Relaxed structures from a DFT study of these cases:
- the reaction La(tfac)2* + F* + Htfac(g) → La(tfac)3* + HF(g) (tfac = trifluoroacetylacetonate) at a top La atom (originally bonded to 9 F) on LaF3(0001)
- the reaction La(tfac)3* → La vacancy + La(tfac)3(g) (tfac = trifluoroacetylacetonate) at a top La atom (originally bonded to 9 F) on LaF3(0001)
- the reaction La* + 3 F* → La vacancy + LaF3(g) at a top La atom (originally bonded to 9 F) on LaF3(0001)
- the reaction La* + 3 F* + 3 Htfac(g) → La vacancy + La(tfac)3(g) + 3 HF(g) (tfac = trifluoroacetylacetonate) at a top La atom (originally bonded to 9 F) on LaF3(0001)
- the etch reaction LaF3(s) + 3 Htfac(g) → La(tfac)3(g) + 3 HF(g) (tfac = trifluoroacetylacetonate) of bulk LaF3 (P-3c1)
- a top La atom (originally bonded to 9 F) carrying 2 tfac (the surface has 2 F fewer; tfac = trifluoroacetylacetonate) on LaF3(0001)
- a top La atom (originally bonded to 9 F) carrying 3 tfac (the surface has 3 F fewer; tfac = trifluoroacetylacetonate) on LaF3(0001)

They can include metastable forms and reference structures, such as a clean host or a free molecule. Learned potentials proposed many of the starting structures, and made any amorphous part.

A slab (C15F87H12La27O6), relaxed in r2SCAN+rVV10 with the first 24 atoms held:
147
Lattice="12.3864 0 0 6.1932 10.727 0 0 0 30" pbc="T T F"
F 9.851 0.834 6.003
F 6.738 0.966 6.004
F 1.99 1.778 6.003
F 3.66 4.408 6.004
F 12.938 4.535 6
F 8.18 5.353 6.004
F 9.845 7.982 6
F 6.738 8.114 6.003
F 14.376 8.937 6
F 10.323 3.577 6.57
F 16.513 7.152 6.57
F 10.322 10.725 6.57
F 0 0 7.025
F 6.193 3.575 7.03
F 12.386 7.151 7.018
La 8.314 2.275 7.205
La 4.007 2.389 7.205
La 12.455 2.486 7.204
La 14.505 5.848 7.205
La 10.198 5.968 7.205
La 6.259 6.062 7.205
La 8.312 9.424 7.204
La 16.392 9.543 7.204
La 12.455 9.638 7.205
F 2.068 3.575 7.996
F 8.258 7.15 7.992
F 14.447 10.726 7.996
F 2.242 0.888 8.421
F 10.494 1.498 8.386
F 8.466 4.459 8.44
F 12.021 4.754 8.415
F 14.638 8.04 8.391
F 5.845 8.342 8.397
F 10.492 8.662 8.396
F 5.825 1.171 8.455
F 4.294 5.09 8.453
F 8.211 2.077 9.617
F 12.639 2.495 9.599
F 3.897 2.573 9.633
F 14.341 5.716 9.599
F 6.489 6.072 9.622
F 10.151 6.17 9.609
F 8.235 9.24 9.614
F 12.645 9.571 9.61
F 16.281 9.708 9.592
F 6.194 3.59 10.4
F 6.201 10.716 10.374
F 4.166 7.147 10.536
F 4.105 0.047 10.586
F 10.303 3.539 10.587
F 12.391 7.152 10.669
La 10.305 1.145 10.777
La 2.04 1.254 10.829
La 12.383 4.743 10.831
La 6.246 8.332 10.797
La 10.309 8.36 10.809
La 14.478 8.356 10.795
La 6.212 1.21 10.889
La 4.107 4.738 10.876
La 8.246 4.791 10.869
F 14.452 3.601 11.213
F 8.267 7.139 11.249
F 14.428 10.721 11.264
F 12.224 2.105 12.044
F 16.82 9.443 12.04
F 4.511 2.413 12.149
F 8.054 2.675 12.103
F 5.929 5.677 12.127
F 10.509 5.728 12.075
F 14.589 6.201 12.052
F 12.097 9.55 12.077
F 8.151 9.909 12.09
F 9.885 0.997 13.12
F 9.81 8.112 13.144
F 12.963 4.421 13.227
F 6.606 8.059 13.181
F 14.459 8.788 13.168
F 2.191 1.905 13.283
F 8.194 5.076 13.382
F 6.364 1.113 13.594
F 12.343 7.181 13.638
F 3.797 4.526 13.655
F 10.543 3.541 13.789
F 16.46 7.271 13.897
F 6.22 10.721 13.895
F 10.217 10.66 13.877
La 12.503 2.333 14.442
La 14.336 6.039 14.423
La 8.216 9.437 14.449
La 12.413 9.486 14.442
La 16.466 9.651 14.401
La 8.456 2.496 14.516
F 6.217 3.598 14.459
La 10.262 6.01 14.465
La 6.07 6.055 14.552
La 4.231 2.223 14.651
F 14.452 10.722 15.065
F 8.19 7.151 15.183
F 10.62 1.261 15.495
F 10.654 8.258 15.535
F 1.992 0.832 15.586
F 12.202 5.349 15.565
F 14.124 8.076 15.626
F 5.867 8.594 15.591
F 9.182 4.354 15.791
O 14.307 3.751 15.853
O 3.908 5.901 16.088
O 5.177 0.337 16.2
O 7.459 1.977 16.66
O 6.573 5.257 16.712
F 12.142 2.813 17.015
O 4.6 3.089 16.951
C 14.063 4.247 17.01
C 15.839 6.002 17.256
C 11.58 10.723 17.416
C 7.494 1.266 17.681
C 14.703 5.264 17.688
H 10.734 8.808 17.747
H 9.568 10.128 17.747
C 12.866 3.66 17.797
H 5.047 7.289 17.848
C 6.817 4.942 17.901
C 6.535 0.355 18.13
C 4.969 3.279 18.135
H 8.897 5.147 18.068
C 10.566 9.837 18.076
F 12.032 4.602 18.235
C 4.058 6.994 18.195
H 15.801 7.882 18.192
F 9.448 2.501 18.267
F 9.568 0.338 18.352
H 8.016 6.644 18.35
C 8.758 1.401 18.559
C 6.011 4.051 18.641
C 8.012 5.571 18.553
F 3.253 1.724 18.713
H 14.315 5.502 18.669
F 13.261 2.95 18.855
H 12.86 10.665 19.118
C 4.13 2.583 19.236
H 4.095 6.616 19.216
H 10.626 9.887 19.161
H 8.063 5.385 19.623
H 6.208 3.963 19.701
F 8.468 1.428 19.872
F 3.435 3.495 19.951
F 4.884 1.907 20.125

A slab (C15F87H12La27O6), relaxed in r2SCAN+rVV10 with the first 24 atoms held:
147
Lattice="12.3864 0 0 6.1932 10.727 0 0 0 30" pbc="T T F"
F 9.851 0.834 6.003
F 6.738 0.966 6.004
F 1.99 1.778 6.003
F 3.66 4.408 6.004
F 12.938 4.535 6
F 8.18 5.353 6.004
F 9.845 7.982 6
F 6.738 8.114 6.003
F 14.376 8.937 6
F 10.323 3.577 6.57
F 16.513 7.152 6.57
F 10.322 10.725 6.57
F 0 0 7.025
F 6.193 3.575 7.03
F 12.386 7.151 7.018
La 8.314 2.275 7.205
La 4.007 2.389 7.205
La 12.455 2.486 7.204
La 14.505 5.848 7.205
La 10.198 5.968 7.205
La 6.259 6.062 7.205
La 8.312 9.424 7.204
La 16.392 9.543 7.204
La 12.455 9.638 7.205
F 8.256 0 7.992
F 2.067 3.577 8.003
F 8.259 7.15 7.986
F 2.241 0.882 8.421
F 5.828 1.167 8.44
F 10.489 1.495 8.381
F 8.466 4.463 8.439
F 12.015 4.757 8.411
F 4.3 5.087 8.449
F 14.639 8.047 8.379
F 5.849 8.339 8.403
F 10.487 8.663 8.425
F 8.206 2.081 9.612
F 12.623 2.479 9.593
F 3.92 2.564 9.621
F 14.33 5.739 9.588
F 6.512 6.075 9.63
F 10.129 6.178 9.624
F 8.223 9.226 9.633
F 12.655 9.578 9.606
F 16.287 9.715 9.588
F 6.208 3.593 10.435
F 6.195 10.703 10.417
F 4.17 7.141 10.483
F 4.102 0.038 10.591
F 10.303 3.552 10.556
F 12.379 7.156 10.665
La 2.032 1.244 10.832
La 10.297 1.153 10.769
La 12.373 4.752 10.818
La 6.238 8.321 10.816
La 14.481 8.35 10.776
La 6.208 1.199 10.88
La 4.109 4.738 10.856
La 8.261 4.804 10.872
La 10.285 8.357 10.863
F 14.451 3.603 11.142
F 14.425 10.715 11.241
F 8.268 7.149 11.337
F 12.188 2.109 12.039
F 14.642 6.193 12.038
F 16.785 9.393 12.038
F 4.487 2.414 12.131
F 8.107 2.679 12.095
F 5.911 5.71 12.127
F 10.485 5.756 12.09
F 12.076 9.514 12.072
F 8.197 9.899 12.126
F 9.854 0.937 13.108
F 13.014 4.395 13.144
F 14.422 8.786 13.145
F 2.16 1.924 13.221
F 6.576 8.083 13.212
F 9.933 8.175 13.328
F 8.154 5.096 13.385
F 6.384 1.085 13.454
F 3.828 4.521 13.636
F 12.398 7.05 13.588
F 10.443 3.516 13.684
F 12.345 0.014 13.925
F 16.466 7.242 13.872
F 10.218 10.667 13.992
La 12.454 2.404 14.44
La 14.368 6 14.396
La 12.367 9.381 14.426
La 16.424 9.61 14.396
La 8.419 2.4 14.463
F 6.237 3.551 14.518
La 10.249 5.943 14.505
La 6.099 6.053 14.541
La 8.141 9.502 14.543
La 4.183 2.23 14.604
F 14.41 10.723 15.048
F 8.211 7.163 15.181
F 12.139 4.938 15.448
F 1.869 1.026 15.515
F 10.546 1.329 15.487
F 14.255 8.065 15.567
F 5.838 8.591 15.617
F 11.149 7.828 15.714
O 14.397 3.777 15.842
F 9.083 4.197 15.774
O 5.71 0.599 16.054
O 3.955 5.91 16.075
O 9.505 9.79 16.637
O 6.59 5.267 16.748
O 4.577 3.057 16.885
C 14.147 4.244 17.004
F 12.331 2.664 17.092
F 7.782 1.758 17.185
C 3.502 6.027 17.241
C 5.926 0.24 17.263
C 14.759 5.282 17.683
C 12.995 3.599 17.813
H 5.061 7.378 17.782
C 10.027 9.689 17.757
F 14.389 10.442 17.797
C 7.278 0.695 17.857
C 6.731 4.833 17.91
F 8.751 6.113 17.923
C 4.869 3.164 18.102
C 11.336 10.193 18.079
F 12.104 4.497 18.228
C 4.106 7.03 18.17
H 15.805 7.882 18.225
H 8.294 8.707 18.535
H 3.345 1.747 18.623
C 5.937 3.938 18.615
C 7.919 5.424 18.703
H 14.366 5.519 18.663
F 13.459 2.966 18.905
C 9.267 9.046 18.88
F 7.184 1.058 19.145
C 4.044 2.416 19.119
H 11.697 10.003 19.081
H 4.218 6.631 19.178
F 8.631 4.477 19.335
H 9.827 8.195 19.273
H 3.485 3.131 19.726
H 6.179 3.795 19.66
F 7.467 6.279 19.659
H 9.145 9.757 19.702
H 4.688 1.85 19.794

A slab (C15F87H12La27O6), relaxed in r2SCAN+rVV10 with the first 24 atoms held:
147
Lattice="12.3864 0 0 6.1932 10.727 0 0 0 30" pbc="T T F"
F 9.851 0.834 6.003
F 6.738 0.966 6.004
F 1.99 1.778 6.003
F 3.66 4.408 6.004
F 12.938 4.535 6
F 8.18 5.353 6.004
F 9.845 7.982 6
F 6.738 8.114 6.003
F 14.376 8.937 6
F 10.323 3.577 6.57
F 16.513 7.152 6.57
F 10.322 10.725 6.57
F 0 0 7.025
F 6.193 3.575 7.03
F 12.386 7.151 7.018
La 8.314 2.275 7.205
La 4.007 2.389 7.205
La 12.455 2.486 7.204
La 14.505 5.848 7.205
La 10.198 5.968 7.205
La 6.259 6.062 7.205
La 8.312 9.424 7.204
La 16.392 9.543 7.204
La 12.455 9.638 7.205
F 2.067 3.576 7.995
F 8.258 7.15 7.994
F 14.447 10.725 7.993
F 2.241 0.888 8.416
F 5.827 1.171 8.45
F 10.494 1.495 8.385
F 8.466 4.458 8.438
F 12.021 4.755 8.419
F 4.293 5.09 8.45
F 14.636 8.041 8.39
F 5.844 8.343 8.402
F 10.492 8.663 8.398
F 8.213 2.07 9.61
F 12.638 2.492 9.599
F 3.897 2.575 9.625
F 14.342 5.717 9.597
F 6.481 6.067 9.621
F 10.151 6.167 9.613
F 8.232 9.247 9.619
F 12.65 9.579 9.614
F 16.275 9.711 9.592
F 6.198 3.588 10.399
F 6.199 10.712 10.383
F 4.163 7.148 10.536
F 4.109 0.047 10.573
F 10.305 3.538 10.584
F 12.388 7.156 10.665
La 10.305 1.145 10.777
La 2.041 1.246 10.826
La 12.384 4.745 10.839
La 6.247 8.33 10.809
La 10.304 8.362 10.815
La 14.477 8.355 10.794
La 6.216 1.203 10.877
La 4.108 4.739 10.868
La 8.249 4.792 10.866
F 14.451 3.6 11.212
F 8.263 7.134 11.229
F 14.432 10.722 11.277
F 12.226 2.107 12.04
F 14.571 6.199 12.047
F 16.815 9.439 12.042
F 4.513 2.412 12.126
F 8.069 2.663 12.085
F 5.921 5.684 12.129
F 10.518 5.715 12.088
F 12.084 9.559 12.087
F 8.17 9.917 12.111
F 9.919 1.007 13.132
F 9.769 8.082 13.125
F 6.626 8.052 13.19
F 14.453 8.791 13.165
F 2.202 1.903 13.26
F 12.952 4.422 13.257
F 8.203 5.067 13.369
F 6.358 1.117 13.588
F 3.774 4.519 13.648
F 12.335 7.202 13.636
F 10.563 3.539 13.83
F 16.459 7.261 13.876
F 6.232 10.687 13.897
F 10.228 10.656 13.913
La 12.511 2.289 14.432
F 6.214 3.625 14.401
La 14.325 6.05 14.417
La 16.459 9.643 14.401
La 8.451 2.513 14.491
La 10.255 6.014 14.489
La 8.242 9.415 14.496
La 12.414 9.49 14.456
La 4.245 2.232 14.606
La 6.062 6.06 14.557
F 8.259 0.02 15.074
F 8.168 7.117 15.194
F 10.646 1.212 15.53
F 10.577 8.311 15.471
F 1.971 0.865 15.569
F 12.207 5.48 15.621
F 14.168 8.106 15.619
F 5.84 8.569 15.592
F 9.159 4.346 15.79
O 14.256 3.776 15.853
O 3.89 5.906 16.095
O 5.213 0.289 16.26
O 7.322 2.088 16.562
O 6.527 5.256 16.755
O 4.544 3.1 16.855
F 12.012 2.959 16.964
C 14.014 4.277 17.004
C 15.78 6.05 17.242
C 5.51 0.094 17.485
C 7.472 1.578 17.691
C 14.656 5.298 17.682
F 9.577 9.757 17.7
C 12.824 3.677 17.786
H 4.908 7.447 17.807
C 6.493 5.012 17.982
H 15.619 7.978 18.034
H 9.52 1.348 18.136
C 4.731 3.24 18.087
C 16.306 7.129 18.133
F 11.346 8.552 18.093
C 6.548 0.629 18.216
C 10.819 9.782 18.209
H 8.94 2.999 18.292
F 12.07 4.593 18.381
H 3.271 1.725 18.513
C 8.682 1.958 18.491
F 8.752 5.558 18.469
F 7.312 7.173 18.523
H 14.239 5.57 18.642
F 13.243 2.818 18.73
C 5.687 4.116 18.668
C 7.488 5.867 18.795
C 3.875 2.457 19.046
H 6.669 0.305 19.24
H 16.316 6.833 19.181
F 10.701 10.033 19.527
H 8.555 1.784 19.558
H 3.209 3.141 19.575
H 5.773 4.095 19.745
H 4.488 1.959 19.797
F 7.368 5.718 20.128

A slab (C15F87H12La27O6), relaxed in r2SCAN+rVV10 with the first 24 atoms held:
147
Lattice="12.3864 0 0 6.1932 10.727 0 0 0 30" pbc="T T F"
F 9.851 0.834 6.003
F 6.738 0.966 6.004
F 1.99 1.778 6.003
F 3.66 4.408 6.004
F 12.938 4.535 6
F 8.18 5.353 6.004
F 9.845 7.982 6
F 6.738 8.114 6.003
F 14.376 8.937 6
F 10.323 3.577 6.57
F 16.513 7.152 6.57
F 10.322 10.725 6.57
F 0 0 7.025
F 6.193 3.575 7.03
F 12.386 7.151 7.018
La 8.314 2.275 7.205
La 4.007 2.389 7.205
La 12.455 2.486 7.204
La 14.505 5.848 7.205
La 10.198 5.968 7.205
La 6.259 6.062 7.205
La 8.312 9.424 7.204
La 16.392 9.543 7.204
La 12.455 9.638 7.205
F 8.255 0 7.993
F 2.066 3.576 8.003
F 8.257 7.15 7.987
F 2.241 0.881 8.421
F 5.831 1.167 8.436
F 10.489 1.496 8.381
F 8.461 4.465 8.436
F 12.018 4.755 8.408
F 4.303 5.085 8.447
F 14.635 8.048 8.383
F 5.851 8.34 8.406
F 10.487 8.665 8.427
F 8.205 2.082 9.609
F 12.629 2.473 9.59
F 3.922 2.562 9.618
F 14.336 5.731 9.589
F 6.509 6.074 9.639
F 10.128 6.181 9.617
F 8.223 9.23 9.635
F 12.65 9.583 9.611
F 16.287 9.72 9.589
F 6.211 3.597 10.443
F 6.195 10.701 10.436
F 10.306 3.556 10.54
F 4.166 7.145 10.472
F 4.107 0.036 10.598
F 12.383 7.151 10.648
La 2.035 1.24 10.83
La 10.296 1.157 10.769
La 12.38 4.747 10.811
La 6.238 8.314 10.824
La 14.48 8.353 10.784
La 6.212 1.199 10.874
La 4.112 4.744 10.859
La 8.264 4.808 10.867
La 10.295 8.357 10.861
F 14.455 3.598 11.146
F 14.427 10.716 11.238
F 8.276 7.156 11.334
F 12.182 2.122 12.033
F 14.649 6.2 12.04
F 16.78 9.372 12.041
F 4.485 2.418 12.12
F 8.12 2.69 12.09
F 10.488 5.759 12.074
F 12.087 9.49 12.085
F 8.205 9.889 12.127
F 5.884 5.727 12.15
F 9.847 0.925 13.105
F 13.006 4.398 13.139
F 2.148 1.908 13.223
F 6.597 8.072 13.229
F 14.419 8.785 13.162
F 6.417 1.077 13.409
F 8.14 5.144 13.361
F 9.944 8.182 13.356
F 3.8 4.511 13.635
F 12.402 7.058 13.567
F 10.42 3.502 13.676
F 12.343 0.01 13.895
F 16.477 7.235 13.902
F 10.245 10.696 13.922
La 12.44 2.403 14.436
La 14.358 6 14.395
La 12.357 9.375 14.445
La 16.438 9.606 14.396
La 8.394 2.379 14.46
F 6.232 3.573 14.488
La 10.242 5.925 14.481
La 8.149 9.514 14.531
La 4.182 2.239 14.572
La 6.115 6.055 14.588
F 14.427 10.696 15.063
F 8.23 7.176 15.24
F 12.108 4.893 15.433
F 1.831 0.996 15.524
F 10.544 1.318 15.483
F 14.226 8.054 15.581
F 5.864 8.609 15.624
F 9.015 4.231 15.724
F 11.21 7.731 15.726
O 14.366 3.769 15.842
O 5.931 0.827 16.002
O 3.932 5.904 16.09
O 9.832 9.932 16.43
O 4.516 3.056 16.835
O 6.519 5.255 16.841
C 14.107 4.243 16.999
F 12.314 2.639 17.098
C 6.19 0.349 17.153
F 7.991 1.929 17.191
C 15.826 6.049 17.237
C 10.399 9.617 17.497
C 14.703 5.293 17.673
C 7.487 0.847 17.829
C 12.954 3.598 17.808
H 4.947 7.459 17.782
F 14.636 10.631 17.841
H 9.669 7.701 17.935
C 11.681 10.132 17.869
C 6.517 4.874 18.035
C 4.742 3.107 18.067
C 16.37 7.107 18.142
H 15.66 7.943 18.121
F 12.044 4.49 18.194
H 3.274 1.584 18.425
F 8.773 5.53 18.366
C 9.708 8.675 18.426
H 14.293 5.54 18.644
H 8.675 8.998 18.568
C 5.711 3.943 18.672
H 12.092 9.817 18.818
F 13.414 2.995 18.918
C 7.552 5.607 18.91
C 3.952 2.218 18.993
F 7.228 6.917 18.999
F 7.284 1.209 19.105
H 4.057 6.764 19.173
H 10.202 8.57 19.389
H 4.627 1.601 19.588
H 3.379 2.831 19.69
H 5.857 3.815 19.735
F 7.643 5.143 20.167
